r²SCAN predicts that the (10-13) surface of Ti3C (space group P-3m1) has a work function of 3.98 eV.
r2SCAN+rVV10 gives AgSbS (space group Pnma, #62) a shear modulus of 10 GPa and a Young's modulus of 28 GPa.
r²SCAN predicts that LiGaSi2O6 (space group C2/c, #15) has a shear modulus of 70 GPa and a Young's modulus of 178 GPa.
r²SCAN gives ZnP2Cl (space group P21/c) a volume of 22.0 Å³ per atom.
r²SCAN predicts that cesium cobalt molybdenum nitride (Cs4Co2Mo2N7) (space group P-1, #2) has an energy of formation of -0.36 eV per atom.
r2SCAN+rVV10 predicts that MgSn4Se5 (space group R-3m) has a density of 5.78 g/cm³, an energy above competing phases of 68 meV/atom, a cohesive energy of 3.53 eV/atom and a states at Fermi level of 0.02 per eV per atom.
GGA-PBEsol predicts that Ta (space group P2/m, #10) has a density of 16.94 g/cm³, an energy above competing phases of 40 meV/atom and a states at Fermi level of 1.20 per eV per atom. In the lab, Ta (bcc, Im-3m) shows a density of 16.7 g/cm³ (293 K).
r²SCAN gives intermetallic Ni2Pt (space group Amm2, #38) (remark: the magnetic order is undecided) a largest atomic moment of 0.93 μB, a magnetisation of 0.58 T, a size of the spin polarisation at Fermi level of 66 % and a lead of parallel spins over the best other order of 3 meV per magnetic atom.
r²SCAN gives potassium indium molybdenum oxide (KInMo3O8) (space group P6_3mc, #186) an energy of formation of -1.86 eV per atom.
r²SCAN gives the (201) facet of intermetallic TiW2Au (space group P4_2/mmc, #131) a surface energy of 2.62 J/m².
r2SCAN+U gives barium chromium vanadium fluoride (Ba16CrV7F48) (space group P-1, #2) an energy of formation of -3.75 eV per atom.
HSE gives K3NaSn2O6 (space group C2/m) a calculated least direct gap of 4.51 eV and a calculated band gap with spin-orbit coupling of 4.34 eV.
r²SCAN gives intermetallic BaFe6Co6Sn6 (space group P-3, #147) a largest atomic moment of 2.89 μB, a magnetisation of 0.94 T, a size of the spin polarisation at Fermi level of 12 % and a lead of parallel spins over the best other order of 26.1 meV per magnetic atom.
r2SCAN+U predicts that Ba4Cu3O6(SO4) (space group I-43m, #217) has a largest atomic moment of 0.52 μB, a magnetisation of 0.00 T and a lead of parallel spins over the best other order of -136 meV per magnetic atom.
r²SCAN gives Pr3Al3V2O12 (space group Ia-3d) an energy above competing phases of 39 meV/atom.
r²SCAN gives Zr2Sb2O7 (space group C2/c, #15) a density of 5.72 g/cm³, an energy above competing phases of 85 meV/atom and a cohesive energy of 5.90 eV/atom.
r2SCAN+rVV10 predicts that the (102) surface of BiCuS2 (space group Pnma) has a surface energy of 0.54 J/m².
r2SCAN+rVV10 predicts that the (110) facet of thallium tungsten oxide (Tl2WO4) (space group C222_1, #20) has a surface energy of 0.28 J/m².
r²SCAN predicts that the (001) facet of Cs3BaSrBiO6 (space group C2, #5) (remark: about 1.4 eV more on a face of like energy) has a semilocal ionisation energy of 1.92 eV and a semilocal electron affinity of -0.09 eV.
r2SCAN+rVV10 predicts that Er5Rh2Te2 (space group Cmce) (remark: 4f moments left out; the magnetic order is undecided) has a net moment of 0.09 μB per atom.
r2SCANh predicts that K9Ti5ON9 (space group Ima2, #46) has a net moment of 0.00 μB per atom.
r²SCAN predicts that the (001) surface of W2NiRu (space group I4/mmm) (no spin) has a surface energy of 3.30 J/m².
r²SCAN predicts that intermetallic AcAg2Cd8Tl (space group I4_1/amd, #141) has a volume of 22.7 Å³ per atom.
r2SCAN+rVV10 gives copper gallium aluminum telluride (Cu4Ga3AlTe8) (space group C2, #5) a density of 5.81 g/cm³, an energy above competing phases of 0 meV/atom and a cohesive energy of 3.41 eV/atom.